Calculated properties

[r2SCAN+U] MnZrV2O8 (space group P2, monoclinic): density = 4.98 g/cm³, energy above competing phases = 52 meV/atom
[DFT-r2SCAN] SrCoPd4 (space group Cmmm, orthorhombic): density = 8.77 g/cm³, energy above competing phases = 61 meV/atom, cohesive energy = 4.13 eV/atom, states at Fermi level = 0.47 per eV per atom
[DFT-r2SCAN] AgPtF6 (space group P-1): density = 6.35 g/cm³, energy above competing phases = -80 meV/atom, cohesive energy = 3.21 eV/atom
[r2SCAN+rVV10] Na2CaC (space group Fm-3m, cubic): density = 2.41 g/cm³, cohesive energy = 2.06 eV/atom
[DFT-r2SCAN] Sc2Au (space group Pnma, orthorhombic): density = 7.47 g/cm³, cohesive energy = 4.54 eV/atom, states at Fermi level = 0.57 per eV per atom
[DFT-PBE] Ti3Ni3GaSi2 (space group P-62m, hexagonal): density = 6.06 g/cm³, energy above competing phases = 36 meV/atom, cohesive energy = 5.37 eV/atom, states at Fermi level = 0.70 per eV per atom
[DFT-PBE] RbMnVO4 (space group P6_3, hexagonal): density = 3.27 g/cm³, energy above competing phases = -34 meV/atom, cohesive energy = 5.35 eV/atom
[DFT-r2SCAN] RhIrPt (space group P4mm, tetragonal): density = 18.85 g/cm³, energy above competing phases = -7 meV/atom, cohesive energy = 6.11 eV/atom, states at Fermi level = 1.17 per eV per atom